DFT results

Task: estimate the r2SCAN+D3(BJ)-ATM+SOC result for monoclinic ScSb₃STe₅ (Pm) (remark: doubtful: it includes the strain energy of another functional's geometry).
Answer: energy of formation -0.51 eV per atom

Task: estimate the DFT (PBEsol) result for Ti (P6/mmm) (-0.75% uniaxial strain along [0001]).
Answer: density of states within about 0.2 eV of the Fermi level 0.990 states/eV per atom, mean Fermi velocity 2.285 10⁵ m/s, energy relative to the unstrained cell 0.718 meV/atom and uniaxial stress, positive in tension -1.821 GPa

Q: What does PBEsol+SOC give for tetragonal WMn₂Pt (P4/mmm) (uniaxially strained by +1.6% along [110])?
A: The density of states within about 0.2 eV of the Fermi level is 0.829 states/eV per atom, the largest spin moment on one atom is 1.193 μB and the largest orbital moment on one atom, in size is 0.019 μB.

Q: What does DFT (r2SCAN) give for monoclinic SrGe₄O₉ (C2) (using the CaGe₄O₉ cell parameters)?
A: The lowest optical phonon at the zone centre (negative if imaginary) is 65.35 cm⁻¹, the mean electronic relative permittivity is 3.264 and the long-wavelength refractive index (mean over directions) is 1.807.

Task: estimate the RPA@r2SCAN result for trigonal CdSnSeO₆ (P312).
Answer: energy of formation -1.21 eV per atom

Task: estimate the hybrid DFT (HSE06) result for orthorhombic W₅Ag (Cmmm) ((001) plane strained biaxially by -1%).
Answer: volume 15.9 Å³ per atom

Task: estimate the DFT (PBEsol) result for Cd4TaNbN6 (C2).
Answer: lowest optical phonon at the zone centre (negative if imaginary) 58.82 cm⁻¹

Q: What does hybrid DFT (HSE06) give for tetragonal Ba₃Li₂Zn (P4/mmm)?
A: The elastic constant C33 is 17.73 GPa, the elastic constant C44 is 10.64 GPa, the Poisson's ratio (Hill average) is 0.221, the longitudinal speed of sound in a polycrystal is 2.654 km/s, the transverse speed of sound in a polycrystal is 1.589 km/s and the elastic Debye temperature is 152.0 K.

Q: What does hybrid DFT (HSE06) give for monoclinic La₄S₄TeSe (C2/m)?
A: The computed band gap is 2.86 eV.

Q: What does DFT (PBEsol) give for tetragonal ScRh₂Cu (P4/mmm)?
A: The energy of formation is -0.52 eV per atom.

Q: What does optB88-vdW give for cubic La₂AgSi (Fm3̄m)?
A: The volume is 26.6 Å³ per atom.

Task: estimate the DFT (PBEsol) result for rhombohedral TaV₂C₂ (R3̄m).
Answer: energy of formation -0.58 eV per atom